| compound | system | functional | remark | result |
|---|---|---|---|---|
| (Al2O3)0.408(SiO2)0.493(BaO)0.099 glass | - | r2SCAN+rVV10 | a learned potential made the glass; this method failed its lab check; its conductivities tend to be low | Allen-Feldman thermal conductivity (100 K) 0.424 W/(m K); Allen-Feldman thermal conductivity (150 K) 0.628 W/(m K); Allen-Feldman thermal conductivity (200 K) 0.776 W/(m K); Allen-Feldman thermal conductivity (250 K) 0.884 W/(m K); Allen-Feldman thermal conductivity (400 K) 1.07 W/(m K); Allen-Feldman thermal conductivity (500 K) 1.13 W/(m K) |
| O66.67Ti33.33 glass | Eu_Ti center, site-averaged | HSE | this method failed its lab check; a learned potential made the glass | transition level above valence band (0/-1) 1.12 eV; transition level below conduction band (0/-1) 3.12 eV; transition level above valence band (-1/-2) 3.75 eV; transition level below conduction band (-1/-2) 0.49 eV |
| Si0.69Zr0.24B0.07O1.2N0.51 glass | - | r2SCAN+rVV10 | a learned potential made the glass | mean Born charge (B) 2.17 e; mean Born charge (N) -2.33 e; mean Born charge (O) -1.95 e; mean Born charge (Si) 3.35 e; mean Born charge (Zr) 4.45 e |
| (ZnO)0.547(SiO2)0.335(In2O3)0.117 glass | - | r2SCAN+rVV10 | a learned potential made the glass; this method failed its lab check; its conductivities tend to be low | Allen-Feldman thermal conductivity at 300 K 0.649 W/(m K); thermal diffusivity at 300 K 0.269 mm²/s |